* Be1 Hg3 S4 (P-43m), -1.2% (001) biaxial strain: DFT (PBEsol) volume 22.0 Å³/atom
* As2 Fe1 V1 (Pmc21), uudd state: r2SCAN meta-GGA density of states within about 0.4 eV of the Fermi level 0.714 states/eV per atom, largest spin moment on one atom 2.319 μB
* KNdO2 (R-3m): DFT (PBEsol) magnetic moment 0.75 μB/atom
* AgTlGeF6 (F-43m): PET-MAD-S 1.6 (machine-learned potential) volume 16.8 Å³/atom